Y2ScGaN4 (space group R3m), (11-20) surface, 6.6 Å film / PBE / valence band maximum below the vacuum level: 3.3 eV
hexagonal TaMoCo6 (space group P-6m2), Ni dopant on a Co site (NiCo) (site 2 of 2), on 1 of 18 sublattice sites / PBE / density of electronic states g(E) within roughly 0.4 eV on either side of the Fermi level: 0.899 states/eV per atom / spin polarization near EF: -5.90 % / M_tot per cell: 4.245 μ_B / maximum local spin moment: 0.320 μ_B
monoclinic Sn4GeSeTe4 (space group Cm), Li dopant on a Sn site (LiSn) (site 1 of 4), dopant: Li, 25% / PBEsol / cell parameter a: 7.318 Å / unit-cell parameter b: 4.231 Å / unit-cell parameter c: 17.76 Å / average distance from the impurity site to the 6 nearest atoms: 2.915 Å / relative change in mean atomic volume: -6.430 %
orthorhombic ZrTiV2Si8 (space group C222) / PET-OMAD-S (machine-learned potential) / bulk modulus K: 148 GPa
rhombohedral InGaAl2O6 (space group R3), Pb dopant on an Al site (PbAl) (site 2 of 2), on 1 of 8 sublattice sites / PBE / cell parameter a: 5.164 Å / unit-cell parameter c: 13.63 Å / average distance from the impurity site to the 6 nearest atoms: 2.295 Å / relative change in mean atomic volume: 3.649 %
LaNi2P2 (space group I4/mmm), (100) surface, 4.0 Å film / LDA / density of electronic states g(E) within roughly 0.2 eV on either side of the Fermi level: 0.606 states/eV per atom
monoclinic Mo4S3Te5 (space group Cm), Se dopant on a S site (SeS) (site 3 of 3), on 1 of 6 sublattice sites / r2SCAN+rVV10 / calculated max. energy gap near EF: 0.675 eV / calculated gap between the highest occupied and lowest unoccupied levels: 0.675 eV
ferroelectric LiTaO3, Pd dopant on a Li site (PdLi), on 1 of 8 sublattice sites / PET-OMat-S (machine-learned potential) / substitutional energy: 5.2 eV
TaNbC2 (space group P4/mmm), (110) surface, 8.9 Å film / PET-MAD-S 1.6 (machine-learned potential) / surface energy per unit area: 1.4 J/m^2
tetragonal Na4SSe (space group P4/mmm), (101) surface, film thickness 11.5 Å / r²SCAN / surface energy per unit area: 0.3 J/m^2
orthorhombic SnSi2 (space group Imma), (110) surface, hydrogen-terminated film, 5.8 Å thick / rev-vdW-DF2 / calculated band gap: 2.2 eV
GeGa2Sb2Te7 (space group P3m1) / r²SCAN / density of electronic states g(E) within roughly 0.4 eV on either side of the Fermi level: 0.294 states/eV per atom
trigonal Mo2SeTe3 (space group P3m1), As dopant on a Se site (AsSe), on 1 of 4 sublattice sites / rev-vdW-DF2 / cell parameter a: 3.488 Å / unit-cell parameter c: 13.57 Å / average distance from the impurity site to the 3 nearest atoms: 2.550 Å / relative change in mean atomic volume: -0.926 %
In3GaSe3S (space group Pm) / PET-OMat-S+D3(BJ) (machine-learned potential) / lowest optical-branch frequency at the BZ center (negative for an imaginary mode): 32.95 cm^-1
tetragonal GdYN2 (space group P4/mmm), (110) surface, film thickness 7.3 Å / MACE-MPA-0 (machine-learned potential) / surface energy per unit area: 1.1 J/m^2
tetragonal HfNi2Si2 (space group I4/mmm), -1.6% biaxial strain in the (001) plane / PBE / density of electronic states g(E) within roughly 0.4 eV on either side of the Fermi level: 0.547 states/eV per atom